Au / WC+SOC / near-Fermi-level density of states (DOS, window half-width ≈ 0.2 eV) 0.302 states/eV per atom / Fermi-surface average of vF 12.79 10⁵ m/s
Y4AsPSe3 (space group No. 187) / PBEsol / enthalpy of formation -1.42 eV per atom
ZnSnS2 (space group No. 160), free-standing 2D crystal, thickness 1 layer / PBE0@PBE (remark: doubtful) / E_vac − E_VBM 6.88 eV
gamma-TiAl(110) slab, 17.9 Å thick film / PBE / surface energy per unit area 1.65 J/m2